{"formula": "Al4P3As", "sg": "#38", "case": "V(P)⁰ (site 1 of 4), 32 atoms per supercell, pure elements as reference", "xc": "vdW-DF-C09", "remark": "doubtful: it includes the strain energy of another functional's geometry", "formation energy [eV]": 4.04}
{"formula": "cesium rubidium bromide (CsRb4Br5)", "sg": "#71", "case": "(001) slab, thickness t = 12.2 Å", "xc": "HSE06", "electron affinity [eV]": 1.34}
{"formula": "Ga8TeSe3S4", "sg": "#6", "case": "Ga(Se)⁰ (site 2 of 3), 32 atoms per supercell, pure elements as reference", "xc": "r²SCAN+D4", "formation energy [eV]": 3.29}
{"formula": "W3MoO8", "sg": "Cm", "case": "neutral W vacancy (site 1 of 3), 36-atom cell", "xc": "HSEsol", "density of states within about 0.4 eV of the Fermi level [states/eV per atom]": 0.095}
{"formula": "NaCl-type plutonium arsenide", "xc": "PBEsol", "net magnetic moment [μB per atom]": 2.49, "experiment": "saturation moment per atom 0.175 μB (NaCl type, extrapolated to 0 K)"}
{"formula": "FePd2Cu intermetallic", "case": "slab cut parallel to the (100) plane, ~8 Å slab cut parallel to the {110} planes of the tetragonal parent structure", "xc": "PBEsol", "net magnetic moment [μB per atom]": 0.97}
{"formula": "Pt2MoSiGe2", "sg": "#26", "case": "(010) slab, thickness t = 9.3 Å", "xc": "r²SCAN", "density of states within about 0.2 eV of the Fermi level [states/eV per atom]": 0.474}
{"formula": "Bi2Sb2Se3Te3", "sg": "#10", "case": "atomically thin sheet, 2-layer stack", "xc": "r²SCAN", "electron affinity [eV]": 4.81}
{"formula": "AgAl3", "sg": "P4/nmm", "case": "(100) surface, 12.9 Å film", "xc": "PBEsol", "work function [eV]": 4.19}
{"formula": "Nb7Mo", "sg": "P4/mmm", "case": "neutral Nb vacancy (site 4 of 4), 32-atom cell", "xc": "HSE06", "density of states within about 0.4 eV of the Fermi level [states/eV per atom]": 1.066}
{"formula": "Ag2SiTe3", "sg": "P21/c", "case": "(010) surface, 3.6 Å film", "xc": "PBEsol", "computed band gap [eV]": 1.47}
{"formula": "Mo4WS4Se6", "sg": "#8", "xc": "HSE12", "mean electron effective mass [electron masses]": 0.60}
{"formula": "RhSn2", "sg": "Fm-3m", "case": "Bi substituting for Sn, 1 in 16", "xc": "PBEsol", "density of states within about 0.4 eV of the Fermi level [states/eV per atom]": 0.380}
{"formula": "Ti3Au5 intermetallic", "sg": "#123", "xc": "HSE06", "net magnetic moment [μB per atom]": 0.34}
{"formula": "β-lead dioxide", "case": "Mg(Pb), with 12.5% magnesium", "xc": "PBEsol", "net spin moment of the cell [μB]": 1.986, "largest spin moment on one atom [μB]": 0.256}
{"formula": "sodium lanthanum hafnium oxide (NaLaHf2O6)", "sg": "#44", "xc": "HSE06", "lattice constant a [Å]": 5.772, "lattice constant b [Å]": 8.051, "lattice constant c [Å]": 5.715}
{"formula": "nickel silicide (Ni5Si2)", "sg": "#66", "case": "V(Si)⁰, supercell of 28 atoms", "xc": "PBEsol", "remark": "doubtful: it relaxed to a cell whose proportions differ from the given one's by over 8%", "density of states within about 0.4 eV of the Fermi level [states/eV per atom]": 0.754}
{"formula": "zirconium cobalt sulfide (Zr2CoS4)", "sg": "#8", "case": "(010) slab, thickness t = 3.6 Å", "xc": "HSE06", "ionization potential [eV]": 5.62}
{"formula": "ReO3 (rhenium trioxide)", "sg": "#191", "case": "(10-10) slab, thickness t = 9.3 Å", "xc": "HSE12s+SOC", "density of states within about 0.2 eV of the Fermi level [states/eV per atom]": 0.192}
{"formula": "Y2ScIn2 intermetallic", "sg": "#127", "case": "(100) slab, thickness t = 15.6 Å", "xc": "LDA", "remark": "doubtful: it includes the strain energy of another functional's geometry", "surface energy [J/m²]": 1.46}
{"formula": "AlInPSb", "sg": "#9", "case": "(010) slab, thickness t = 12.7 Å", "xc": "r²SCAN", "computed smallest direct gap [eV]": 1.545}
{"formula": "zirconium tantalum silicide (ZrTaSi)", "sg": "#129", "case": "(100) slab, thickness t = 9.5 Å", "xc": "HSE06", "density of states within about 0.2 eV of the Fermi level [states/eV per atom]": 0.650}
{"formula": "GaB3N2P2", "sg": "#8", "case": "V(P)⁰ (next to 2 B), 32 atoms per supercell, pure elements as reference", "xc": "HSE06", "remark": "doubtful: it includes the strain energy of another functional's geometry", "formation energy [eV]": 1.63}
{"formula": "wurtzite ZnSe", "sg": "P63mc", "case": "Zr substituting for Zn, 1 in 24", "xc": "r²SCAN", "substitution energy [eV]": 1.00}